Crystal	Symmetry	System	Functional	Remark	Result
tungsten silicide	I4/mmm, tetragonal	C11b, uniaxial strain ⊥ (100), transverse lattice vectors fixed	DFT-r2SCAN	past the first instability in r2SCAN	true axial stress σ<sub>t</sub> under 18% tensile strain 45.9 GPa; true axial stress σ<sub>t</sub> under 21% tensile strain 46.8 GPa; true axial stress σ<sub>t</sub> under 24% tensile strain 46.4 GPa; true axial stress σ<sub>t</sub> under 27% tensile strain 45.4 GPa
aluminium nitride	P6<sub>3</sub>mc, hexagonal	wurtzite, uniaxial tension along [2-1-13], all other stress components relaxed	RPBE	-	true axial stress σ<sub>t</sub> under 1% tensile strain 2.83 GPa; true axial stress σ<sub>t</sub> under 2.5% tensile strain 6.96 GPa; true axial stress σ<sub>t</sub> under 5% tensile strain 13.5 GPa; true axial stress σ<sub>t</sub> under 7.5% tensile strain 19.5 GPa; true axial stress σ<sub>t</sub> under 10% tensile strain 24.9 GPa; true axial stress σ<sub>t</sub> under 12.5% tensile strain 29.6 GPa
metallic rhodium	Fm-3m, cubic	uniaxial deformation normal to the (100) planes, Poisson effect suppressed	DFT-PBEsol	past the first instability in r2SCAN	true axial stress σ<sub>t</sub> under 30% tensile strain 44.9 GPa; true axial stress σ<sub>t</sub> under 33% tensile strain 44.1 GPa
carbon	Fd-3m, cubic	uniaxial deformation normal to the (110) planes, Poisson effect suppressed	DFT-PBEsol	-	true axial stress σ<sub>t</sub> under 18% tensile strain 113.0 GPa